Calculated properties

Formula & Case & Method & Si-P WBO (bond to leaving group) & IAO partial charge of the central Si [e] & IAO charge on the leaving P [e] \\
\hline
intermediate in the aqueous cleavage of the Si-P bond of SiH2(OH)-PH2 (a cluster model of phosphorus-doped silicon) by water & 3 further explicit waters, in pure water, associative path; at this point: adduct & ωB97M-V/SMD//B3LYP-D4 & 0.87 & 1.08 & -0.24 \\